| compound | symmetry | case | theory | remark | result |
|---|---|---|---|---|---|
| interstitial H atom near the interface of Al2O3 with GaN(0001) | - | 3.7 Å into the amorphous Al2O3 from interface 1, the Ga face, (0001), of GaN against Al2O3, bonded to 1 O at charge +1, bonded to 1 Al at charge -1 | HSE06 hybrid DFT | one site in one model; its depth differs with its charge | total spin magnetization in charge state +1 0.00 μB; nearest-neighbor distance of the H atom, to O, charge state +1 0.968 Å; partial charge of the hydrogen atom from intrinsic atomic orbitals, charge state +1 0.41 e |
| quartz (silicon dioxide) | P3_221, no. 154 | complex formed by a missing Si atom and a F-for-O substitution (VSi–FO), in its lowest form at each charge | HSE06 hybrid DFT | the supercell may bias an open shell's anisotropy; not checked against measurements | (+1/0) charge transition level above the VBM at -1.5% hydrostatic volume change 2.684 eV; (+1/0) charge transition level above the VBM at +1.5% hydrostatic volume change 2.616 eV; Fermi level above EV at which the stable charge state changes between +1 and 0, with -2% biaxial strain in the (001) plane 2.891 eV; thermodynamic transition level (+1/0) relative to the valence band maximum, uniaxial stress along [100] giving -1% strain, energetically preferred orientation 2.767 eV; thermodynamic transition level (+1/0) relative to the valence band maximum, uniaxial stress along [100] giving +1% strain, energetically preferred orientation 2.614 eV |
| monoclinic indium gallium zinc oxide | P2/m, no. 10 | complex formed by an O interstitial and an Al-for-Ga substitution (O_i–Al_Ga), Ga and Zn ordered in rows, charge -2 | r2SCAN meta-GGA | such values missed their lab check | initial-state O 1s core-level binding energy shift relative to the pristine crystal for an atom 3.2 Å from the defect center (2nd highest value among 3 inequivalent site types at that distance) -0.98 eV; initial-state O 1s BE shift vs. pristine bulk (one atom at 3.2 Å from the defect center, highest-valued of 3 distinct environments there) -0.70 eV; oxygen 1s initial-state core-level shift (CLS) in binding energy with respect to the pristine crystal, for the one atom with the lower value among 2 inequivalent types 3.7 Å from the center of the defect -1.35 eV; initial-state O 1s core-level binding energy shift relative to the pristine crystal for an atom 3.7 Å from the defect center (higher value of 2 inequivalent site types at that distance) -0.95 eV; initial-state O 1s core-level shift ΔEB with respect to the perfect crystal for the atom at 5.2 Å from the defect centre -0.98 eV |
| vapor-phase conversion of SiH2I2 and SiH3 into SiH2I and SiH3I by an abstraction mechanism | - | - | ωB97X-D3(BJ) | - | bond length r(Si–I) (reactant 1, reacting bond) 2.41 Å; Si–I Mayer bond order in the first reactant (reacting bond) 1.18; atomic charge of Si in the first reactant from Hirshfeld population analysis 0.24 e |
| reaction [CH3][N]1[SiH]2[N]([CH3])[C]12[CH3]* → cyclo[C(CH3)(NCH3)N(CH3)SiH]* on Ir(111) | - | - | optB88-vdW//rev-vdW-DF2 | not checked against measurements; a pose with a barely broken bond is lower; a bond is so stretched that an adsorbate may be little more than its pieces | reaction energy with each species adsorbed separately 0.45 eV |
| lone lead atom on a free-standing one-layer 1H-MoSe2 membrane with one missing Se atom in the top face | - | - | HSE06+rVV10 on r²SCAN+rVV10 geometries | not checked against measurements | ΔE‡ for downward passage through the sheet, relative to the landing site on the upper face 6.38 eV; penetration barrier from below, relative to the landing site 4.08 eV |
| isolated neutral Rb–Pt diatomic system | - | lowest electronic state found, spin-unrestricted | scalar-relativistic r²SCAN | - | expectation value of the total spin-squared operator S² at r = 0.8 Å 0.75; expectation value of the total spin-squared operator S² at r = 0.9 Å 0.75; expectation value of the total spin-squared operator S² at r = 1 Å 0.75; expectation value of the total spin-squared operator S² at r = 1.1 Å 0.75; expectation value of the total spin-squared operator S² at r = 1.2 Å 0.75; expectation value of the total spin-squared operator S² at r = 1.3 Å 0.75 |
| clean (100) surface of NiO | - | etch step *Ni + *OH + HCl(g) → *Ni-Cl + H2O(g) (HCl turning OH into H2O; once the site has reacted with 1 HCl), 1.38 nm² cell | transition-state theory on HSE06-D3(BJ)//r²SCAN+rVV10 | not checked against measurements; a barrierless path may exist; no Hubbard U | log10 of the rate per empty site in s⁻¹ for gas-phase reactant at 1 Torr crossing the barrier at 25 °C 0.8; log10 of the rate per empty site in s⁻¹ for gas-phase reactant at 1 Torr crossing the barrier at 250 °C 1.7; log10 of the rate per empty site in s⁻¹ for gas-phase reactant at 1 Torr crossing the barrier at 600 °C 2.3; log10 of the surface reaction rate constant in s⁻¹ at 25 °C, from the adsorbed state 1.3; log10 of the surface reaction rate constant in s⁻¹ at 250 °C, from the adsorbed state 6.2; log10 of the surface reaction rate constant in s⁻¹ at 600 °C, from the adsorbed state 8.9 |
| V_O + H near the interface of a-HfO2 on a-In2O3 | - | 2.4 Å into the amorphous In2O3 from interface 1 | HSE06 hybrid DFT | one site in one model; shallow levels aren't counted; the passivant doesn't stay bonded at the defect; includes a wider rearrangement of the stack | lowest-formation-energy charge state across the whole amorphous In2O3 band gap 3 e |
| ruthenium metal | - | lattice vacancy (VRu) | DFT (PBEsol) | this method missed its lab check | ΔEf at a hydrostatic volume change ΔV/V0 = -1.5% -145 meV; ΔEf at a hydrostatic volume change ΔV/V0 = +1.5% 126 meV; formation energy relative to the unstrained crystal at -2% biaxial strain in the (001) plane -335 meV; formation energy relative to the unstrained crystal at +2% biaxial strain in the (001) plane 176 meV; formation energy change ΔE_form (uniaxial stress ∥ [100], -1% strain) -57 meV; formation energy change ΔE_form (uniaxial stress ∥ [100], +1% strain) 38 meV |
| SrTiO3 perovskite (2 Na_Sr + 1 O vacancy per 4 f.u.) | - | lowest arrangement found, stress-free, space group Cm, pseudocubic axes a ≤ b ≤ c | PBEsol on r²SCAN+rVV10 geometries | this method missed its lab check | optical dielectric constant ε_opt (E ∥ a) 5.31; relative permittivity at optical frequencies for E ∥ b 4.89; ε^∞_cc 4.64 |
| step Al(Me-amd)(CH3)_ad → Al(Me-amd)_ad + CH3_ad on the Al/Co-terminated CoAl(110) slab | - | Me-amd: N,N'-dimethylacetamidinate | harmonic transition-state theory on rev-vdW-DF2 | this method missed its lab check on barriers | log10 k_fwd (s⁻¹) at 200 °C 11.4; log10 k_fwd (s⁻¹) at 300 °C 11.7; log10 k_fwd (s⁻¹) at 400 °C 11.9; log10(k_rev/s⁻¹) at 300 °C, per site at unit coverages 8.2 |
| monoclinic hafnium dioxide | - | complex formed by the H interstitial and the H interstitial (H_i–H_i), charge 0 | r2SCAN meta-GGA | such values missed their lab check, which had only other elements; the frozen core may make Hf's shifts 10 to 20% too large | initial-state Hf 4f core-level shift ΔEB with respect to the perfect crystal for the atom at 2.0 Å from the defect centre 0.05 eV; initial-state contribution to the Hf 4f XPS binding-energy shift from the pristine crystal, averaged over 2 atoms 2.7 Å from the defect centre 0.10 eV; initial-state Hf 4f core-level shift ΔEB with respect to the perfect crystal for the atom at 3.0 Å from the defect centre 0.02 eV; initial-state contribution to the Hf 4f XPS binding-energy shift from the pristine crystal, averaged over 2 atoms 3.2 Å from the defect centre 0.01 eV; initial-state Hf 4f core-level shift ΔEB with respect to the perfect crystal for the atom at 3.6 Å from the defect centre -0.06 eV; initial-state Hf 4f core-level shift ΔEB with respect to the perfect crystal for the atom at 4.3 Å from the defect centre -0.09 eV |
| the reaction SiClI2* → SiClI* + I* on Si-terminated NiSi2(111) | - | - | rev-vdW-DF2 | - | breaking Si-I bond distance at the TS 3.28 Å; TS imaginary mode frequency with a frozen slab (absolute value) 48 cm-1; Bader charge on the adsorbate in the transition state (net) -0.42 e; ZPE(TS) − ZPE(reactant state) -0.02 eV |
| bromine transfer from adsorbed Ta(NH3)Br2 to the N-terminated ε-TaN(10-11) surface to form adsorbed Ta(NH3)Br | - | - | rev-vdW-DF2 | - | breaking Ta-Br bond distance at the TS 3.22 Å; TS imaginary mode frequency with a frozen slab (absolute value) 47 cm-1; Bader charge on the adsorbate in the transition state (net) 0.27 e; ZPE(TS) − ZPE(reactant state) -0.01 eV |
| freestanding (101)-oriented Hf0.5Zr0.5O2 thin film 8 cation layers thick, cut from the ferroelectric orthorhombic Pca2_1 phase | - | polar axis c, Hf and Zr in alternate planes, in-plane lattice relaxed, with areas as cut, bare, faces named by its polarization as cut | LDA on r²SCAN+rVV10 geometries | not checked against measurements | parent bulk phase energy with the monoclinic (P21/c) bulk set to zero 43.3 meV per cation |
| AlBr on Mo(321) | - | - | detailed balance with unit sticking on r²SCAN+rVV10//rev-vdW-DF2 | the same calculation in rev-vdW-DF2 missed its lab check on binding energies; some starts fell apart, so it may be short-lived | log₁₀ of the desorption rate coefficient in s⁻¹ at 200 °C -29.8; log₁₀ of the desorption rate coefficient in s⁻¹ at 300 °C -21.8; log₁₀ of the desorption rate coefficient in s⁻¹ at 400 °C -16.2 |
| interstitial hydrogen close to the interface between pseudomorphic Al0.25Ga0.75N and GaN(0001) | - | 2.5 Å into the Al0.25Ga0.75N from interface 1, the Ga face, (0001), of GaN against Al0.25Ga0.75N, bonded to 1 Ga + 1 N at charge +1, bonded to 1 Al + 2 Ga at charge -1 | r2SCAN meta-GGA | one site in one model; its depth differs with its charge; the same calculation in HSE06 missed its lab check | +1/-1 trap level above the GaN valence band edge 2.19 eV |
| hydroxylated alpha-Al2O3 (0001) surface with 15.3 bridging OH groups per square nanometre | - | reaction O-MoF5* + H2O → O-MoF4(OH)* + HF (co-reactant's ligand exchange; following O-H* + MoF6 → O-MoF5* + HF; the grafted Mo is bonded to one O of the surface), 1.37 nm² cell | transition-state theory on ωB97M-V//r²SCAN+rVV10 | r2SCAN+rVV10 missed its lab check on barriers; the saddle may be that of another motion | base-10 logarithm of the per-site rate (s⁻¹, per free site) of barrier crossing from the gas at 1 Torr and 100 °C -2.7; base-10 logarithm of the per-site rate (s⁻¹, per free site) of barrier crossing from the gas at 1 Torr and 200 °C -2.2; base-10 logarithm of the per-site rate (s⁻¹, per free site) of barrier crossing from the gas at 1 Torr and 300 °C -1.9; base-10 logarithm of the per-site rate (s⁻¹, per free site) of barrier crossing from the gas at 1 Torr and 400 °C -1.7; log10 of the surface reaction rate constant in s⁻¹, starting from the adsorbed state, at 100 °C -0.3; log10 of the surface reaction rate constant in s⁻¹, starting from the adsorbed state, at 200 °C 1.8 |
| In-Ga-O in the amorphous phase (In:Ga at. ratio 3:1) | - | In atom (bonded to 5 O; 3.53 Å from the defect) at interstitial H (charge +1; as a hydroxyl; nearest metals In at 2.8 Å, Ga at 2.9 Å, In at 2.9 Å, In at 3.1 Å and In at 3.1 Å) | r2SCAN meta-GGA | not checked against measurements; a learned potential made the glass; includes a lasting rearrangement of the glass; without the cell's charged background, about 0.2 eV higher per unit of positive charge; with the core hole its sign may differ | initial-state In 1s binding energy relative to the average for indium in the defect-free film 0.09 eV; In 1s BE shift (initial state only, same atom, defective minus pristine) 0.08 eV |
| hydrogen-covered 4H-SiC(000-1) | - | reaction H* + H* → H2(g) (recombinative desorption) at two neighbouring top atoms (C-H and C-H), 0.98 nm² cell | rev-vdW-DF2//r²SCAN+rVV10 | r2SCAN+rVV10 missed its lab check on barriers; a spin crossing wasn't calculated; its electronic state is in doubt | reverse activation energy from the adsorbed products 0.16 eV |
| NiBi2 | C2/m | r2SCAN structure, axes b < c < a | DFT (PBEsol) | - | ρλ (constant λ, from direction-averaged σ) 17.2 ×10⁻¹⁶ Ω m² |
| zinc-blende Ge0.5Si0.5 | - | Nb-for-Si substitution (NbSi), ordered model, charge -1, 2 unpaired electrons, no free-carrier scattering | PBEsol (partly with r²SCAN force constants) + T-matrix and Boltzmann transport | the same calculation in r2SCAN missed its lab check on dopants that give free carriers; leaves out scattering by the defect's spin or reorientation; from a small supercell, whose images affect the defect strongly; the real, disordered material conducts heat much less well | lattice thermal conductivity κL (300 K, 1e17 defects/cm³) 107 W/(m·K); phonon thermal conductivity at room temperature and a defect density of 1 × 10¹⁸ cm⁻³ 98.1 W/(m·K); lattice thermal conductivity (LTC) with 1 × 10^19 defects/cm^3 at room temperature 71.8 W/(m·K); lattice thermal conductivity at room temperature for a defect concentration of 1 × 10²⁰ cm⁻³ 36.7 W/(m·K); 300 K lattice thermal conductivity at a defect density of 1E21 cm-3 13.9 W/(m·K) |
| gas-phase dissociative electron attachment e⁻ + Y(vinyl)Cl2 → YCl2⁻ + C2H3 | - | - | PBE0-D3(BJ)//ωB97X-D3(BJ) | not checked against measurements | Eth (thermochemical, 0 K) 2.04 eV |